First-principles data

Within DFT (r2SCAN), Fe₂Co in P3̄m1, no. 164 ((0001) plane strained biaxially by +2.4%, remaining dimensions unchanged) is found to have an average in-plane normal stress (+ tensile, − compressive) of 10.14 GPa.
Within DFT (r2SCAN), CrSi in P213 (+3% biaxial strain in the (111) plane, other dimensions held) is found to have an average in-plane normal stress (+ tensile, − compressive) of 13.62 GPa.
Within SevenNet-0 (machine-learned potential), WCo₄Rh₄ in Cm, no. 8 (+1% equibiaxial strain in (100)) is found to have an average in-plane normal stress (+ tensile, − compressive) of 3.674 GPa.
GaAlBi2 in Pmm2 (+3% biaxial strain in the (001) plane, other dimensions held) was studied in DFT (r2SCAN), where its average in-plane normal stress (+ tensile, − compressive) equals 2.588 GPa.
Within DFT (r2SCAN), Cu4Al in P213 (+2% biaxial strain in the (001) plane) is found to have an average in-plane normal stress (+ tensile, − compressive) of 3.207 GPa.
Within DFT (r2SCAN), BaSrGa₆AlIn in Imm2, no. 44 (+2% equibiaxial strain in (010)) is found to have an average in-plane normal stress (+ tensile, − compressive) of 1.801 GPa.
Within DFT (r2SCAN), TaWMo₄CuIr in Pmm2, no. 25 ((010) plane strained biaxially by +3%, remaining dimensions unchanged) is found to have an average in-plane normal stress (+ tensile, − compressive) of 16.14 GPa.
Within DFT (PBEsol), Sr2Zn3Ga4Si in P-4m2 (-0.8% biaxial strain in the (001) plane) is found to have an average in-plane normal stress (+ tensile, − compressive) of -0.772 GPa.